Calculated properties

compound & symmetry & case & theory & remark & result & experiment \\
\hline
MnB2 & P6/mmm & +1.5% biaxial strain in the (0001) plane & DFT-LDA & - & theoretical band gap 0.00 eV & unstrained MnB2 (P6/mmm): band gap 0 eV (a metal, no gap) \\
LiMn2S4 & Fd-3m & -2.25% uniaxial strain along [110] & SevenNet-0 (machine-learned potential) & - & energy relative to the unstrained cell 1.362 meV/atom; uniaxial stress, positive in tension -1.131 GPa & - \\
hexagonal SiGe & P6$_3$/mmc & - & PW91 & - & volume 18.4 Å³ per atom & - \\
3R-MoSSe & - & -1% axial strain in the [11-20] direction & rev-vdW-DF2 & doubtful & electron effective mass 0.63 electron masses & - \\
tetragonal SrFeCO$_2$ & P4/mmm & -1.2% (100) biaxial strain & GGA-PBEsol & - & volume 11.3 Å³ per atom & - \\
Nb$_2$CS$_2$ & - & two-dimensional crystal, uniaxially strained by +3% along a shortest lattice vector, transverse dimensions unchanged & r²SCAN & - & density of states within about 0.2 eV of the Fermi level 0.293 states/eV per atom & - \\
RuIr2NbO8 & Cmmm & - & MACE-MPA-0 (machine-learned potential) & - & lowest optical phonon at the zone centre (negative if imaginary) 47.05 cm⁻¹ & - \\
monoclinic Ge$_2$SSe & P2$_1$/c & - & LDA (VWN) & - & electron effective mass 0.25 electron masses & - \\
InGaTe$_2$ & - & two-dimensional crystal & GGA-PBEsol & without LO-TO splitting & highest zone-center phonon 250 cm⁻¹ & - \\
rhombohedral PSb & R3m & - & GGA-PBEsol & - & volume 22.4 Å³ per atom & - \\
monoclinic Fe$_2$GaP & P2$_1$ & +3% (001) biaxial strain & GGA-PBEsol & - & density of states within about 0.2 eV of the Fermi level 0.747 states/eV per atom; spin polarisation near the Fermi level -63.11 %; largest spin moment on one atom 1.119 μB; energy relative to the unstrained cell 15.07 meV/atom; mean in-plane stress, positive in tension 7.072 GPa & - \\
monoclinic Zn$_3$CdS$_2$SeTe & Cm & +1.5% (001) biaxial strain, out-of-plane dimension fixed & HSE06@PBE & - & theoretical smallest direct gap 1.213 eV & - \\
hexagonal ScIn$_2$GaO$_6$ & P-6m2 & under 8 GPa pressure & PET-OMat-S (machine-learned potential) & - & volume 12.1 Å³ per atom & - \\
Ga2NI & P-6m2 & - & r2SCAN+rVV10 & - & lattice constant a 3.268 Å; lattice constant c 18.52 Å; density 5.437 g/cm³; mean distance to the nearest neighbour 2.409 Å & - \\
orthorhombic VSnS$_4$ & Cmmm & - & r²SCAN & doubtful: it includes the strain energy of another functional's geometry & formation energy -0.58 eV per atom & - \\
tetragonal LaIrP & I4$_1$md & -0.75% (110) biaxial strain & GGA-PBEsol & - & density of states within about 0.2 eV of the Fermi level 0.635 states/eV per atom; energy relative to the unstrained cell 1.691 meV/atom; mean in-plane stress, positive in tension -1.734 GPa & - \\
tetragonal PbTiO$_3$ & - & +2% (001) biaxial strain, out-of-plane dimension fixed & r2SCANh & - & theoretical smallest direct gap 4.027 eV & - \\
BiAsSe2Te & R3m & - & PBE+D3(BJ) & - & volume 26.7 Å³ per atom & - \\
high quartz (SiO$_2$) & - & +3.6% [0001]/[11-20] shear strain & Tersoff (force field) & - & energy relative to the unstrained cell -0.541 meV/atom; shear stress 0.115 GPa & - \\
Al3SbAs2 & P3m1 & +6.75% shear strain between [11-20] and [1-100] & HSE06@PBE & - & theoretical smallest direct gap 0.873 eV & - \\
tetragonal Y$_2$CdS$_4$ & I-42d & - & PET-OMAD-S (machine-learned potential) & without LO-TO splitting & highest zone-center phonon 331 cm⁻¹ & - \\
monoclinic Li$_4$V$_3$SbO$_8$ & C2/m & - & r²SCAN & - & magnetic moment 0.12 μB per atom & - \\
monoclinic K$_2$ClBr & C2/m & +2.25% [100]/[010] shear strain & optB88-vdW & - & electron effective mass 0.40 electron masses & - \\
tetragonal Sn$_3$GeO$_8$ & I-42m & under 15 GPa pressure & r²SCAN & - & volume 10.1 Å³ per atom & - \\